DFT results

DD-RSH-CAM with spin-orbit coupling gives ordered Mg₀.₂₅Cd₀.₇₅S (P4̄3m, No. 215) a calculated Eg of 3.36 eV.
r²SCANh predicts that Y₃FeO₆ (Cmc2₁, No. 36) has a largest local moment of 3.72 μB, a net magnetization of 0.44 T and an energy advantage of parallel spin alignment over the best alternative arrangement of 1 meV per magnetic atom.
hybrid DFT (HSE06) gives Yb₃Ga₂As₂S₂ (R3̄m, No. 166) a calculated Eg of 0.60 eV.
r²SCAN+rVV10 gives Li2Ag4Ca3Mg3F18 (P4/mbm) a ρ of 4.56 g/cm3, an energy relative to competing phases of 20 meV per atom and a cohesive energy of 4.64 eV atom⁻¹.
r²SCAN+rVV10 gives the (20-1) surface of Ga2Se5 (C2/m) (remark: the crystal distorts in a learned potential) an electron affinity (semilocal DFT) of 4.17 eV and a semilocal ionization energy of 5.48 eV.
r²SCAN+rVV10 gives LiTlZnO₃ (C222₁, No. 20) an atomic volume of 12.7 A^3/atom.
DFT (r2SCAN) predicts that the (010) surface of CrB-type NbB (Cmcm) has a γ_surf of 3.46 J/m2.
r²SCAN+rVV10 gives LiCuZnSnS4 (I-4) a total magnetic moment per atom of 0.00 μB/atom.
DFT (r2SCAN) gives MgCdBe2S4 (I-4) an atomic volume of 18.6 A^3/atom.
DFT (r2SCAN) predicts that Y2PdGa (Imma) has a ρ of 6.34 g/cm3, an energy relative to competing phases of 30 meV per atom, a cohesive energy of 4.61 eV atom⁻¹ and a Fermi-level density of states of 0.78 per eV per atom.
r²SCAN+U gives AlV₂O₂(BO₃) (Pbam, No. 55) a calculated smallest direct gap of 2.67 eV.
HSE06+D3 predicts that Ag₂MnTeO₆ (P3̄1c, No. 163) has a calculated Eg of 2.36 eV.